{"compound": "indium gallium oxide (amorphous, 1 In per 5 Ga)", "system": "O atom (neighbours Ga at 1.81 Å (which has 4 O), Ga at 1.97 Å (5 O), In at 2.10 Å (5 O); 2.43 Å from the defect) at interstitial H (charge -1; as H on metal; nearest metals Ga at 1.5 Å, Ga at 2.5 Å, In at 2.5 Å, Ga at 3.0 Å and Ga at 3.2 Å)", "method": "HSE06 on r2SCAN geometries", "remark": "such values missed their lab check; a learned potential made the glass; usually not the lowest form at this charge; includes a lasting rearrangement of the glass; the sign means little, as η is near 1", "nuclear quadrupole coupling constant C_Q of ¹⁷O [MHz]": 4.92, "asymmetry η_Q of the quadrupole coupling tensor": 0.94}
{"compound": "YRuB₂", "space_group": "No. 62", "system": "r2SCAN structure, axes b < a < c", "method": "LAK", "v_F (Fermi-surface average) [×10⁵ m/s]": 2.12}